PBEsol ΔSCF on r²SCAN+rVV10 geometries run on fluorinated m-HfO2(-111) at a coverage of 18.3 F atoms nm⁻², C atom (bonded to 3 H and C; C-C 1.51 Å; one of 3 alike) of intact adsorbed Si(OEt)4, coverage 0.76 per nm² (remark: its lab check passed, but had no case like this; the surface is metastable, as it has a lower form; a bond of the surface opens) finished: C 1s binding energy (referenced to the vacuum level of the adsorbate-free surface, calibrated to one measured line) = 291.88 eV
r²SCAN ΔSCF on r²SCAN+rVV10 geometries run on (101) surface of α-cristobalite SiO2 with a single-silanol density of 4.9 nm⁻², C atom (in C7H9MgO3; bonded to H, 2 C and Mg) of the adsorbed product of the step O-Mg(EtCp)* + O3 → O-Mg(EtCpO3)* (earlier: Mg(EtCp)2 binds at O-H and loses EtCp as EtCpH), coverage 0.61 per nm² (remark: its lab check passed, but had no case like this; the product may have lower forms) finished: C 1s binding energy (referenced to the vacuum level of the adsorbate-free surface, calibrated to one measured line) = 288.69 eV
HSE06 ΔSCF on r²SCAN+rVV10 geometries run on hydroxylated α-Al2O3(0001) (15.3 bridging OH/nm²), C atom (in a molecule with no bond to the surface; bonded to 3 H and Pt; one of 3 alike) of intact adsorbed Pt(MeCp)Me3, coverage 0.73 per nm² (remark: its lab check passed, but had no case like this) finished: C 1s binding energy (referenced to the vacuum level of the adsorbate-free surface, calibrated to one measured line) = 288.63 eV
PBEsol ΔSCF on r²SCAN+rVV10 geometries run on TaN(100) (cubic, clean, distorted), C atom (bonded to 3 H and N; one of 6 alike) of intact adsorbed ZrCp(NMe2)3, coverage 0.65 per nm² (remark: its lab check passed, but had no case like this; the thin slab distorts; the surface is metastable, as it has a lower form; the slab is probably too thin, so it may be 0.4 eV off) finished: E_B(C 1s) (E_F = 0, calibrated to one experimental line) = 285.92 eV
r²SCAN ΔSCF on r²SCAN+rVV10 geometries run on hydroxyl-covered hexagonal La2O3(0001) bearing 10.0 OH groups per square nanometer, C atom (in C8H24N4Ta; bonded to 3 H and N; one of 8 alike) of the adsorbed product of the step O-H* + Ta(NMe2)5 → O-Ta(NMe2)4* + HNMe2, coverage 0.83 per nm² (remark: its lab check passed, but had no case like this; one of several forms of this termination; the surface is metastable, as it has a lower form; the product may have lower forms; a little less sure, as it converged slowly) finished: C 1s binding energy (referenced to the vacuum level of the adsorbate-free surface, calibrated to one measured line) = 289.34 eV
PBEsol ΔSCF on r²SCAN+rVV10 geometries run on bare monoclinic ZrO2(-111), C atom (bonded to 2 H, C and Zn, and to Zr of the surface) of intact adsorbed ZnEt2, coverage 0.75 per nm² (remark: its lab check passed, but had no case like this) finished: C 1s binding energy (referenced to the vacuum level of the adsorbate-free surface, calibrated to one measured line) = 288.68 eV
PBEsol ΔSCF on r²SCAN+rVV10 geometries run on clean AlN(10-10) slab, C atom (in C6H16NSi; bonded to 3 H and C; C-C 1.53 Å) of reacted SiH3(NiPr2) (split into C6H16NSi (on Al and N) and H (on Al)), coverage 1.08 per nm² (remark: its lab check passed, but had no case like this; other products may be lower) finished: C 1s binding energy (referenced to the vacuum level of the adsorbate-free surface, calibrated to one measured line) = 289.99 eV
RPBE ΔSCF on r²SCAN+rVV10 geometries run on bare Pt(111), C atom (in C11H10Co2O5; bonded to O and Co; C-O 1.14 Å, C-Co 1.72 Å) of the adsorbed product of the step CCTBA → CO* + C11H10Co2O5* (CCTBA dissociates at its Co-C bond), coverage 0.94 per nm² (remark: its lab check passed, but had no case like this; the program warned about the relaxation's electronic state; the product may have lower forms) finished: E_B(C 1s) (E_F = 0, calibrated to one experimental line) = 285.98 eV
RPBE ΔSCF on r²SCAN+rVV10 geometries run on bare Ir(111), C atom (in a molecule with no bond to the surface; bonded to 3 H and C; one of 4 alike) of intact adsorbed SiH3(NiPr2), coverage 0.98 per nm² (remark: its lab check passed, but had no case like this; at best metastable, as a reacted form is lower) finished: E_B(C 1s) (E_F = 0, calibrated to one experimental line) = 283.58 eV
r²SCAN ΔSCF on r²SCAN+rVV10 geometries run on clean (0001) surface of ruthenium, C atom (bonded to H and 2 C, and to Ru of the surface) of intact adsorbed 2,2,6,6-tetramethyl-3,5-heptanedione (enol), coverage 0.63 per nm² (remark: its lab check passed, but had no case like this) finished: E_B(C 1s) (E_F = 0, calibrated to one experimental line) = 284.19 eV
HSE06 ΔSCF on r²SCAN+rVV10 geometries run on bare rutile TiO2(110), C atom (in CH3; bonded to 3 H, and to Ti of the surface) of the adsorbed product of the step InMe3 → InMe2* + Me*, coverage 0.87 per nm² (remark: its lab check passed, but had no case like this; the product may have lower forms) finished: C 1s binding energy (referenced to the vacuum level of the adsorbate-free surface, calibrated to one measured line) = 288.68 eV
PBEsol ΔSCF on r²SCAN+rVV10 geometries run on clean (111) surface of copper, C atom (in CO; bonded to O, and to 3 Cu of the surface) of the adsorbed product of the step CoCp(CO)2 → Co(C5H5)(CO)* + CO*, coverage 1.14 per nm² (remark: its lab check passed, but had no case like this; not fully relaxed in its magnetic state; the product may have lower forms) finished: E_B(C 1s) (E_F = 0, calibrated to one experimental line) = 285.79 eV
RPBE ΔSCF on r²SCAN+rVV10 geometries run on clean (110) surface of tantalum, C atom (in C3H9Si; bonded to 3 H and Si) of reacted SiMe3Cl (split into C3H9Si (on Ta) and Cl (on Ta)), coverage 0.81 per nm² (remark: its lab check passed, but had no case like this; other products may be lower) finished: E_B(C 1s) (E_F = 0, calibrated to one experimental line) = 283.88 eV
HSE06 ΔSCF on r²SCAN+rVV10 geometries run on InGaZnO4 (amorphous, 6.9 surface OH per nm²), C atom (bonded to 2 H and 2 C) of intact adsorbed (3-dimethylaminopropyl)dimethylindium, coverage 0.86 per nm² (remark: its lab check passed, but had no case like this; one small patch, and a learned potential made the glass; the surface is metastable, as it has a lower form; partly dissociated, with a bond stretched by over 18%; a bond of the surface opens) finished: C 1s binding energy (referenced to the vacuum level of the adsorbate-free surface, calibrated to one measured line) = 289.59 eV
r²SCAN ΔSCF on r²SCAN+rVV10 geometries run on bare β-Si3N4(0001), C atom (bonded to H, 2 C and Hf) of intact adsorbed HfCp(NMe2)3, coverage 0.67 per nm² (remark: its lab check passed, but had no case like this; the surface is metastable, as it has a lower form; partly dissociated, with a bond stretched by over 18%; at best metastable, as a reacted form is lower; less sure, as electrons probably drifted into a level that the hole pulls down) finished: C 1s binding energy (referenced to the vacuum level of the adsorbate-free surface, calibrated to one measured line) = 289.77 eV